Calculated properties

Task: estimate the r2SCAN result for tetragonal KNa2PO4 (I-42m).
Answer: ρ 2.714 g/cc, mean nearest-neighbor separation 1.887 Å, a-axis lattice constant 5.576 Å, unit-cell edge length c 7.085 Å and ⟨d⟩ from the Na site to its 4 NNs 2.273 Å

Q: What does r2SCAN give for orthorhombic Ag2BiSbSe4 (Cmme)?
A: The ρ is 7.325 g/cc, the mean nearest-neighbor separation is 2.864 Å, the a-axis lattice constant is 8.224 Å, the unit-cell edge length b is 11.55 Å, the unit-cell edge length c is 8.233 Å and the ⟨d⟩ from the Bi site to its 6 NNs is 2.915 Å.

Q: What does PBEsol give for Pt5S (C2/m)?
A: The ρ is 18.21 g/cc, the mean nearest-neighbor separation is 2.415 Å, the a-axis lattice constant is 9.283 Å, the unit-cell edge length b is 3.424 Å, the unit-cell edge length c is 6.962 Å and the conventional-cell β is 123.9 °.

Task: estimate the r2SCAN result for tetragonal Mo10CuAgAl4 (I-42m).
Answer: ρ 8.427 g/cc, mean nearest-neighbor separation 2.520 Å, a-axis lattice constant 6.920 Å, unit-cell edge length c 10.20 Å and ⟨d⟩ from the Ag site to its 14 NNs 2.908 Å

Task: estimate the HSE06 result for monoclinic Pb3SnSeSTe2 (Cm).
Answer: ρ 7.440 g/cc and mean nearest-neighbor separation 2.959 Å

Task: estimate the r2SCAN result for monoclinic Mg2Hg2BeZn3S8 (Pm).
Answer: ρ 4.479 g/cc, mean nearest-neighbor separation 2.326 Å, a-axis lattice constant 6.740 Å, unit-cell edge length b 3.888 Å, unit-cell edge length c 13.09 Å and conventional-cell β 100.0 °

Task: estimate the r2SCAN result for orthorhombic SnGaH5 (Immm).
Answer: ρ 3.875 g/cc, mean nearest-neighbor separation 1.811 Å, a-axis lattice constant 3.579 Å, unit-cell edge length b 6.184 Å, unit-cell edge length c 7.492 Å and mean first-shell distance ⟨R⟩ for the H site 1.787 Å

Q: What does r2SCAN give for orthorhombic CuAu3Ag2In4Sn2 (Pmm2)?
A: The ρ is 9.676 g/cc, the mean nearest-neighbor separation is 2.736 Å, the a-axis lattice constant is 4.576 Å, the unit-cell edge length b is 9.294 Å and the unit-cell edge length c is 6.322 Å.